Computed values

Q: What does MACE-MPA-0 (machine-learned potential) give for Pd incorporated on the Cu sublattice in La3Cu2Zn7 (C2/m, #12) (substituted fraction x = 1/6)?
A: The substitution energy is -0.9 eV.

Q: What does HSE06+D3(BJ) give for Cl incorporated on the F sublattice (site 6 of 6) in ZnAs2F12 (P-1, #2) (substituted fraction x = 1/36) (remark: doubtful: it includes the strain energy of another functional's geometry)?
A: The substitution energy is 2.2 eV.

Q: What does r²SCAN+D3(BJ)-ATM give for Li incorporated on the Cu sublattice (site 5 of 5) in AgCu7 (P2/m, #10) (substituted fraction x = 1/28) (remark: doubtful: it includes the strain energy of another functional's geometry)?
A: The substitution energy is -0.2 eV.

Q: What does PET-OMAD-S (machine-learned potential) give for Hf substituting for W in TaW2Mo2 (R-3m) (1 in 14)?
A: The substitution energy is 0.2 eV.

Q: What does DFT-HSE06 give for W incorporated on the In sublattice in chalcopyrite silver indium selenide (I-42d, #122) (substituted fraction x = 1/8)?
A: The substitution energy is 3.5 eV.

Task: estimate the DFT-HSE06 result for Cd incorporated on the Sb sublattice (5-fold site) in Sr2Ir4SnSb3 (C222, #21) (substituted fraction x = 1/9) (remark: doubtful: it includes the strain energy of another functional's geometry).
Answer: substitution energy 1.7 eV

Q: What does DFT-HSE06 give for Ru substituting for Y in Y2C3N6 (C2/m) (1 in 6) (remark: doubtful: it includes the strain energy of another functional's geometry)?
A: The substitution energy is 8.0 eV.

Q: What does r²SCAN+rVV10 give for Hf incorporated on the Ti sublattice in Rb2Cu2TiS4 (P42/mcm, #132) (substituted fraction x = 1/4)?
A: The substitution energy is 0.1 eV.

Task: estimate the DFT-PBEsol result for K incorporated on the Cs sublattice (next to 2 Cs and 8 I) in Cs3LaI6 (P42/m, #84) (substituted fraction x = 1/12).
Answer: substitution energy 0.3 eV

Task: estimate the DFT-PBEsol result for Se substituting for Br (site 2 of 2) in RbK2SbBr6 (R3) (1 in 18).
Answer: substitution energy 2.5 eV

Task: estimate the AM05 result for Ag incorporated on the Ir sublattice in IrGe4 (P3121, #152) (substituted fraction x = 1/6) (remark: doubtful: it includes the strain energy of another functional's geometry).
Answer: substitution energy 2.3 eV

Task: estimate the DFT-PBEsol result for F incorporated on the O sublattice (site 3 of 6) in BaV3O8 (P21/m, #11) (substituted fraction x = 1/32) (remark: doubtful).
Answer: substitution energy 0.6 eV

Q: What does DFT-PBEsol give for Bi incorporated on the Sn sublattice in SnPtO4 (P2/m, #10) (substituted fraction x = 1/4)?
A: The substitution energy is 2.5 eV.

Task: estimate the DFT (LDA) result for Cd incorporated on the Mg sublattice in MgHfZn2 (Fm-3m, #225) (substituted fraction x = 1/8) (remark: doubtful: it includes the strain energy of another functional's geometry).
Answer: substitution energy 0.3 eV

Task: estimate the DFT-r2SCAN result for Cd incorporated on the Tl sublattice (10-fold site) in Sr5Tl3 (Fmmm, #69) (substituted fraction x = 1/12).
Answer: substitution energy 0.5 eV

Q: What does BEEF-vdW give for Bi incorporated on the Te sublattice in Ga2S2Te (I41md, #109) (substituted fraction x = 1/8) (remark: doubtful: it includes the strain energy of another functional's geometry)?
A: The substitution energy is 1.1 eV.

Q: What does r²SCAN+D3(BJ)-ATM give for Pd substituting for Cu in YCuOSe (P4/nmm) (1 in 8)?
A: The substitution energy is 0.6 eV.

Task: estimate the DFT-PBEsol result for Be incorporated on the Ga sublattice (next to 1 As, 2 P and 1 Sb) in Ga3PAsSb (Pmn21, #31) (substituted fraction x = 1/12) (remark: doubtful).
Answer: substitution energy 0.4 eV

Q: What does DFT-r2SCAN give for I incorporated on the S sublattice (next to 1 Ag, 2 Y and 1 Zr) in YAgZrS4 (Imma, #74) (substituted fraction x = 1/16)?
A: The substitution energy is 1.0 eV.

Task: estimate the r²SCAN+D3(BJ) result for Au incorporated on the Ag sublattice (8-fold site) in Ag2CuAsO4 (P1, #1) (substituted fraction x = 1/10).
Answer: substitution energy 1.2 eV

Q: What does r²SCAN+SOC give for Zr incorporated on the Ta sublattice (site 2 of 2) in Ta3W4Mo (P4/mmm, #123) (substituted fraction x = 1/12) (remark: doubtful: it includes the strain energy of another functional's geometry)?
A: The substitution energy is 1.0 eV.

Task: estimate the SevenNet-l3i5 (machine-learned potential) result for As incorporated on the Se sublattice (site 6 of 6) in Hf4SSe6Te (P3m1, #156) (substituted fraction x = 1/24) (remark: doubtful: it includes the strain energy of another functional's geometry).
Answer: substitution energy 1.8 eV

Q: What does vdW-DF-cx give for Ni substituting for Rh in LiScRhSb (F-43m) (1 in 8) (remark: doubtful: it includes the strain energy of another functional's geometry)?
A: The substitution energy is 1.8 eV.

Task: estimate the MACE-MPA-0 (machine-learned potential) result for As incorporated on the Sn sublattice (site 1 of 3) in Ba2MgAg3Sn4 (C222, #21) (substituted fraction x = 1/12).
Answer: substitution energy 0.0 eV

Task: estimate the DFT-PBEsol result for Ca incorporated on the Ba sublattice in barium nickelate (P63mc, #186) (substituted fraction x = 1/6).
Answer: substitution energy 0.6 eV

Q: What does DFT-PBEsol give for Fe substituting for Sn in CsRbSnI6 (F-43m) (1 in 4) (remark: doubtful)?
A: The substitution energy is 1.7 eV.

Task: estimate the DFT-PBEsol result for N substituting for C (site 2 of 4) in Hf5Ti2C7 (C2/m) (1 in 21).
Answer: substitution energy -2.4 eV

Q: What does DFT-r2SCAN give for Sc substituting for Y (next to 3 Bi, 2 Ga and 10 Y) in Y10Ga3Bi3 (P-62m) (1 in 20)?
A: The substitution energy is 0.3 eV.

Q: What does HSE06+D3(BJ) give for Te incorporated on the Bi sublattice (5-fold site) in BiAt (C2/m, #12) (substituted fraction x = 1/12) (remark: doubtful: it includes the strain energy of another functional's geometry)?
A: The substitution energy is 1.3 eV.

Q: What does r²SCAN+rVV10 give for Ir incorporated on the Ti sublattice in tausonite (strontium titanate) (substituted fraction x = 1/8)?
A: The substitution energy is 8.2 eV.

Q: What does DFT-HSE06 give for Nb incorporated on the Sc sublattice in rock-salt scandium monoselenide (substituted fraction x = 1/16) (remark: doubtful)?
A: The substitution energy is 2.2 eV.

Task: estimate the SevenNet-0 (machine-learned potential) result for Au incorporated on the Mg sublattice in CaMgAg4 (F-43m, #216) (substituted fraction x = 1/4).
Answer: substitution energy -0.3 eV